DFT results

With LDA, we obtain for antiparallel 2L ZrSe2 at the AbC AcB → AbC BaC sliding midpoint (planes listed from the bottom, A/B/C for anions, doped via symmetric top and back gates, Fermi-Dirac smearing of 300 K, atomic coordinates frozen) (remark: not checked against measurements) an electronic free energy relative to AbC AcB stacking with 3×10¹³ holes per cm² of 11.86 meV per unit cell, an electronic free energy relative to AbC AcB stacking with 1×10¹³ holes per cm² of 12.03 meV per unit cell, an electronic free energy relative to AbC AcB stacking with 0.3×10¹³ holes per cm² of 12.00 meV per unit cell, an electronic free energy relative to AbC AcB stacking with no carriers of 12.02 meV per unit cell, an electronic free energy relative to AbC AcB stacking with 0.3×10¹³ electrons per cm² of 12.06 meV per unit cell and an electronic free energy relative to AbC AcB stacking with 1×10¹³ electrons per cm² of 12.08 meV per unit cell. With rev-vdW-DF2, we obtain for antiparallel 2L PtS2 at the AbC AcB → AbC BaC sliding midpoint (planes listed from the bottom, A/B/C for anions, doped via symmetric top and back gates, Fermi-Dirac smearing of 300 K, atomic coordinates frozen) (remark: not checked against measurements) an electronic free energy relative to AbC AcB stacking with 3×10¹³ holes per cm² of 26.35 meV per unit cell, an electronic free energy relative to AbC AcB stacking with 1×10¹³ holes per cm² of 25.68 meV per unit cell, an electronic free energy relative to AbC AcB stacking with 0.3×10¹³ holes per cm² of 25.38 meV per unit cell, an electronic free energy relative to AbC AcB stacking with no carriers of 25.24 meV per unit cell, an electronic free energy relative to AbC AcB stacking with 0.3×10¹³ electrons per cm² of 25.16 meV per unit cell and an electronic free energy relative to AbC AcB stacking with 1×10¹³ electrons per cm² of 24.98 meV per unit cell. With rev-vdW-DF2 with spin-orbit coupling, we obtain for antiparallel 2L HfSe2 at the AbC AcB → AbC BaC sliding midpoint (planes listed from the bottom, A/B/C for anions, doped via symmetric top and back gates, Fermi-Dirac smearing of 300 K, atomic coordinates frozen) (remark: not checked against measurements) an electronic free energy relative to AbC AcB stacking with 3×10¹³ holes per cm² of 12.89 meV per unit cell, an electronic free energy relative to AbC AcB stacking with 1×10¹³ holes per cm² of 13.14 meV per unit cell, an electronic free energy relative to AbC AcB stacking with 0.3×10¹³ holes per cm² of 13.15 meV per unit cell, an electronic free energy relative to AbC AcB stacking with no carriers of 13.12 meV per unit cell, an electronic free energy relative to AbC AcB stacking with 0.3×10¹³ electrons per cm² of 13.15 meV per unit cell and an electronic free energy relative to AbC AcB stacking with 1×10¹³ electrons per cm² of 13.14 meV per unit cell.